Computed values

Ag1 Br2 K1 (P4/mmm)
functional: PBE+D3(BJ)
electron band mass: 0.25 m₀

SiC (P63/mmc), -2% uniaxial strain along [11-20]
functional: PBE
lowest q = 0 optical phonon frequency ν_opt (minus sign if imaginary): 151.8 cm⁻¹

As1 La1 P2 (C2/m), -1.5% (010) biaxial strain
functional: PBEsol
volume: 20.3 Å³/atom

Mn1 Sn2 (I4/mcm), -2.25% (100) biaxial strain
functional: PBEsol
remark: doubtful
energy relative to the unstrained structure: 14.53 meV atom⁻¹